## monoclinic In3P2As (Cm), Cm order with 39% unlike pairs
PET-OMAD-S (machine-learned potential) results
E − E(Cm order, 50% unlike pairs): 1.649 meV/atom

## monoclinic InAl2Sb3 (Cm)
revPBE results
remark: doubtful: it includes the strain energy of another functional's geometry
E − E(Cm order, 50% unlike pairs): 7.562 meV/atom

## monoclinic ordered WS1.25Se0.75 (Cm), Cm order with 25% unlike pairs
MACE-MPA-0+D3(BJ) (machine-learned potential) results
E − E(Cm order, 50% unlike pairs): -3.569 meV/atom

## GaAl2N3 (Cm), Cm order with 44% unlike pairs
PET-MAD-S 1.6 (machine-learned potential) results
E − E(Cm order, 50% unlike pairs): 1.108 meV/atom

## monoclinic InGa2N3 (Cm), Cm order with 44% unlike pairs
DFT (PBEsol) results
E − E(Cm order, 50% unlike pairs): 19.39 meV/atom

## MgZn2O3 (Cm), Cm order with 39% unlike pairs
r2SCAN+D4 results
remark: doubtful: it includes the strain energy of another functional's geometry
E − E(Cm order, 50% unlike pairs): 7.453 meV/atom

## monoclinic Nb3AsP2 (Cm), Cm order with 42% unlike pairs
DFT (PBE) results
remark: doubtful: it includes the strain energy of another functional's geometry
E − E(Cm order, 50% unlike pairs): 0.233 meV/atom

## monoclinic ordered WS0.75Se1.25 (Cm), Cm order with 45% unlike pairs
PET-OMat-S (machine-learned potential) results
E − E(Cm order, 50% unlike pairs): 0.000 meV/atom